zinc blende AlN with Er on 25% of the cation sites, stress-free, one quasi-random Al36Er12N48 cell; r²SCAN+rVV10; mean net Bader charge of Al: 2.48 e; mean net Bader charge of Er: 1.87 e; mean net Bader charge of N: -2.33 e
rocksalt-structured AlN with substitutional Er at a cation fraction of 16.7%, zero pressure, one Al40Er8N48 SQS; r²SCAN+rVV10; mean net Bader charge of Al: 2.52 e; mean net Bader charge of Er: 1.91 e; mean net Bader charge of N: -2.42 e
indium-doped zinc blende Al0.75Sc0.25N, 4.17 at.% on the cation sublattice, zero pressure, one Al34Sc12In2N48 SQS; r²SCAN+rVV10; mean net Bader charge of Al: 2.48 e; mean net Bader charge of Sc: 1.87 e; mean net Bader charge of In: 1.48 e; mean net Bader charge of N: -2.29 e
P21/c monoclinic Hf0.5Zr0.5O2 with cation-site Al (3.12%) and anion-site F (1.56%), zero pressure, one Zr16Hf15AlO63F SQS; r²SCAN+rVV10; mean net Bader charge of Al: 2.60 e; mean net Bader charge of Hf: 2.72 e; mean net Bader charge of Zr: 2.68 e; mean net Bader charge of O: -1.36 e; mean net Bader charge of F: -0.83 e